Calculated properties

- cubic In₂O₃ (110) deposited on antifluorite Na₂Te (110): r2SCAN+rVV10 with HSE06 band edges valence band step from Na₂Te to In₂O₃ -1.78 eV, conduction band step from Na₂Te to In₂O₃ -1.90 eV
- Fm-3m PbF2(111) on Fd-3m Ge(111): r2SCAN+rVV10 with HSE06 band edges valence band step from Ge to PbF₂ -2.84 eV, conduction band step from Ge to PbF₂ 1.92 eV
- orthorhombic InGaN₂ (100) [wurtzite (11-20)] deposited on monoclinic AlNbO₄ (001): r2SCAN+rVV10 with HSE06 band edges valence band step from AlNbO₄ to InGaN₂ 2.21 eV, conduction band step from AlNbO₄ to InGaN₂ -1.31 eV
- trigonal ZrS₂ (0001) deposited on cubic ZrO₂ (111), lattice match 2: r2SCAN+rVV10 with HSE06 band edges valence band step from ZrO₂ to ZrS₂ 1.23 eV, conduction band step from ZrO₂ to ZrS₂ -2.09 eV
- orthorhombic Sr₂Sn (001) deposited on orthorhombic SrCaSn (001): r2SCAN+rVV10 with HSE06 band edges valence band step from SrCaSn to Sr₂Sn 0.0283 eV, conduction band step from SrCaSn to Sr₂Sn -0.0632 eV
- hexagonal WS₂ (0001) deposited on monoclinic BaBiO₃ (20-1): r2SCAN+rVV10 with HSE06 band edges valence band step from BaBiO₃ to WS₂ -0.764 eV, conduction band step from BaBiO₃ to WS₂ 0.152 eV
- cubic Ge (110) deposited on orthorhombic Sr₃GeO (100): r2SCAN+rVV10 with HSE06 band edges valence band step from Sr₃GeO to Ge -0.121 eV, conduction band step from Sr₃GeO to Ge -0.108 eV
- rhombohedral InF₃ (01-12) deposited on γ-Bi₂MoO₆ (120): r2SCAN+rVV10 with HSE06 band edges valence band step from Bi₂MoO₆ to InF₃ -3.39 eV, conduction band step from Bi₂MoO₆ to InF₃ -0.00174 eV
- cubic NaF (100) deposited on tetragonal LaOF (001): r2SCAN+rVV10 with HSE06 band edges valence band step from LaOF to NaF -3.09 eV, conduction band step from LaOF to NaF -0.647 eV
- tetragonal RbAgO (110) deposited on M'-GdTaO₄ (010): r2SCAN+rVV10 with HSE06 band edges (remark: 4f levels left out) valence band step from GdTaO₄ to RbAgO 1.58 eV, conduction band step from GdTaO₄ to RbAgO -1.14 eV
- I41/a CaZnF4(001) on Pnna GeAsSe(001): r2SCAN+rVV10 with HSE06 band edges valence band step from GeAsSe to CaZnF₄ -3.88 eV, conduction band step from GeAsSe to CaZnF₄ 1.66 eV
- cubic CdTe (110) deposited on tetragonal Cu₂ZnGeS₄ (110): r2SCAN+rVV10 with HSE06 band edges valence band step from Cu₂ZnGeS₄ to CdTe 0.447 eV, conduction band step from Cu₂ZnGeS₄ to CdTe 0.0766 eV
- P-31m CaSb2O6(10-12) on I-4 ZnGa2S4(100): r2SCAN+rVV10 with HSE06 band edges valence band step from ZnGa₂S₄ to CaSb₂O₆ -2.22 eV, conduction band step from ZnGa₂S₄ to CaSb₂O₆ -0.987 eV
- rhombohedral LaAlO₃ (11-20) deposited on cubic Y₂O₃ (110): r2SCAN+rVV10 with HSE06 band edges valence band step from Y₂O₃ to LaAlO₃ 0.225 eV, conduction band step from Y₂O₃ to LaAlO₃ -0.210 eV
- Ruddlesden-Popper Ba₂ZrS₄ (001) deposited on tetragonal BaS₃ (001): r2SCAN+rVV10 with HSE06 band edges valence band step from BaS₃ to Ba₂ZrS₄ 1.81 eV, conduction band step from BaS₃ to Ba₂ZrS₄ 0.717 eV
- cubic InAs (110) deposited on cubic ZnGa₂O₄ (110): r2SCAN+rVV10 with HSE06 band edges valence band step from ZnGa₂O₄ to InAs 2.95 eV, conduction band step from ZnGa₂O₄ to InAs -1.18 eV
- tetragonal HfO₂ (100) deposited on SiC (110) (F-43m): r2SCAN+rVV10 with HSE06 band edges valence band step from SiC to HfO₂ -3.21 eV, conduction band step from SiC to HfO₂ 0.873 eV; vs experimental value: the interface of HfO2 with SiC (4H): conduction band offset = 1.1 eV (HfO2's edge is the higher); the interface of SiC with HfO2 (amorphous): valence band offset = 1.74 eV (in size, film, approximate)
- fluorite CaF₂ (111) deposited on rhombohedral InSe (0001): r2SCAN+rVV10 with HSE06 band edges valence band step from InSe to CaF₂ -3.58 eV, conduction band step from InSe to CaF₂ 4.79 eV
- SnSe (100) (Pnma) deposited on rhombohedral TlErS₂ (0001): r2SCAN+rVV10 with HSE06 band edges (remark: 4f levels left out) valence band step from TlErS₂ to SnSe -0.535 eV, conduction band step from TlErS₂ to SnSe -1.36 eV
- rock-salt MgO (100) deposited on cubic CsF (100), lattice match 2: r2SCAN+rVV10 with HSE06 band edges valence band step from CsF to MgO 1.54 eV, conduction band step from CsF to MgO 0.891 eV
- cubic K₂SiF₆ (111) deposited on rhombohedral CaPtF₆ (11-20), lattice match 2: r2SCAN+rVV10 with HSE06 band edges valence band step from CaPtF₆ to K₂SiF₆ -1.45 eV, conduction band step from CaPtF₆ to K₂SiF₆ 4.11 eV
- tetragonal TeO₂ (101) deposited on hexagonal AlN (10-10): r2SCAN+rVV10 with HSE06 band edges valence band step from AlN to TeO₂ -0.899 eV, conduction band step from AlN to TeO₂ -2.42 eV
- rhombohedral B₆P (10-11) deposited on orthorhombic Zn₂SnO₄ (010) [spinel (110)]: r2SCAN+rVV10 with HSE06 band edges valence band step from Zn₂SnO₄ to B₆P 1.78 eV, conduction band step from Zn₂SnO₄ to B₆P 2.16 eV
- orthorhombic CaTiO₃ (100) deposited on tetragonal CuInS₂ (110), lattice match 2: r2SCAN+rVV10 with HSE06 band edges valence band step from CuInS₂ to CaTiO₃ -2.98 eV, conduction band step from CuInS₂ to CaTiO₃ -0.241 eV